Simulation summary

Calculations on tetragonal Zn2TeSe (I-42d) with r²SCAN+rVV10 shifted to the HSE06 gap yield an ordinary index no at 589 nm (E ⊥ c) of 2.84 and a refractive index nc at 589 nm of 2.86.
Calculations on tetragonal MoO(AsO4) (P4/n) with r²SCAN+U+rVV10 yield a convex hull distance ΔE_hull of 0.0 meV per atom and a ρ of 5.02 g cm⁻³.
With r²SCAN+rVV10, we obtain for C4H8N2O (P21/c) a computed band-gap energy of 5.22 eV.
Calculations on tetragonal Rb2SeBr4Cl2 (I4/mmm) with r²SCAN+rVV10 yield a convex hull distance ΔE_hull of 4 meV per atom, a cohesive energy of the solid of 2.60 eV/atom and a ρ of 3.89 g cm⁻³.